First-principles data

Task: estimate the HSE06 result for LaNiAl (P21/c).
Answer: electronic DOS in a window of about ±0.4 eV centered on the Fermi energy 0.389 states/eV per atom

Q: What does r2SCAN+rVV10 give for Ni substituting for Rh (site 2 of 5) in MoFeRh14 (P4/mmm) (1 in 28)?
A: The electronic DOS in a window of about ±0.4 eV centered on the Fermi energy is 1.068 states/eV per atom, the spin polarization P close to the Fermi level is -2.45 %, the total spin moment per cell is 8.699 Bohr magnetons and the largest single-site spin moment (m_max) is 3.392 Bohr magnetons.

Q: What does r2SCAN+rVV10 give for a neutral gold-on-niobium antisite (AuNb) (site 3 of 6) in Nb₁₃Au₃ (#47) (32 atoms per supercell)?
A: The electronic DOS in a window of about ±0.4 eV centered on the Fermi energy is 0.948 states/eV per atom.

Q: What does r2SCAN give for lanthanum at the strontium position (LaSr) in SrAuAg (#62) (1 out of 8)?
A: The electronic DOS in a window of about ±0.4 eV centered on the Fermi energy is 0.392 states/eV per atom.

Task: estimate the PBEsol result for barium at the strontium position (BaSr) in Sr₂CuO₃ (distrontium cuprate) (#71) (1 out of 10).
Answer: electronic DOS in a window of about ±0.4 eV centered on the Fermi energy 0.125 states/eV per atom

Task: estimate the HSE06 result for Y2VIr3 (R-3m).
Answer: electronic DOS in a window of about ±0.4 eV centered on the Fermi energy 0.436 states/eV per atom

Q: What does HSE06 give for Y₂IrPt₃Al₄ (#115)?
A: The electronic DOS in a window of about ±0.4 eV centered on the Fermi energy is 0.445 states/eV per atom.

Task: estimate the BEEF-vdW result for body-centered cubic gold.
Answer: electronic DOS in a window of about ±0.4 eV centered on the Fermi energy 0.270 states/eV per atom

Q: What does r2SCAN give for Ir substituting for Pt in Pt2B (P63/mmc) (1 in 16)?
A: The electronic DOS in a window of about ±0.4 eV centered on the Fermi energy is 0.474 states/eV per atom.

Q: What does PBEsol give for V₂CrB₆ (#191)?
A: The electronic DOS in a window of about ±0.4 eV centered on the Fermi energy is 0.451 states/eV per atom, the spin polarization P close to the Fermi level is 11.87 % and the largest single-site spin moment (m_max) is 0.945 Bohr magnetons.

Task: estimate the TM result for lanthanum at the uranium position (LaU) in UReB₃ (#194) (1 out of 6).
Answer: electronic DOS in a window of about ±0.4 eV centered on the Fermi energy 0.519 states/eV per atom

Task: estimate the HSE06 result for a neutral Sb vacancy in Ca2Pd3Sb2 (C2/m) (28-atom cell).
Answer: electronic DOS in a window of about ±0.4 eV centered on the Fermi energy 0.290 states/eV per atom